{"compound": "orthorhombic Ti5Cd3 intermetallic", "space_group": "Cmmm", "method": "DFT-HSE06", "elastic Debye temperature [K]": 365.9}
{"compound": "rhombohedral Y2SiSe", "space_group": "R-3m", "method": "DFT-PBEsol", "elastic Debye temperature [K]": 334.1}
{"compound": "D022-MgAl3", "method": "DFT-r2SCAN", "elastic Debye temperature [K]": 515.8}
{"compound": "CSi4", "space_group": "I41/amd", "method": "DFT-HSE06", "elastic Debye temperature [K]": 754.4}
{"compound": "monoclinic Ba3Al2In4 intermetallic", "space_group": "C2/m", "method": "DFT-r2SCAN", "elastic Debye temperature [K]": 210.5}
{"compound": "Fr2NaLiS2", "space_group": "P-4m2", "method": "DFT-PBEsol", "elastic Debye temperature [K]": 165.2}
{"compound": "Cs5AuO2Se", "space_group": "P4/mmm", "method": "DFT-PBEsol", "elastic Debye temperature [K]": 130.3}
{"compound": "rhombohedral lead cadmium tin selenide (Pb2CdSnSe4)", "space_group": "R-3m", "method": "DFT-r2SCAN", "elastic Debye temperature [K]": 199.7}
{"compound": "monoclinic Al2Se3S2", "space_group": "Cm", "system": "fixed Ga2Se3S2 cell", "method": "DFT-PBEsol", "elastic Debye temperature [K]": 291.7, "hole mass (harmonic mean over directions) [m_e]": 2.642}
{"compound": "monoclinic Ta2Nb7 intermetallic", "space_group": "C2/m", "method": "DFT-PBEsol", "elastic Debye temperature [K]": 249.9}
{"compound": "tetragonal Zr2CdAl intermetallic", "space_group": "P4/mmm", "method": "DFT-r2SCAN", "elastic Debye temperature [K]": 314.4}
{"compound": "Pb3HgSSe3", "space_group": "Cm", "method": "DFT-PBEsol", "elastic Debye temperature [K]": 158.4, "hole mass (harmonic mean over directions) [m_e]": 0.340}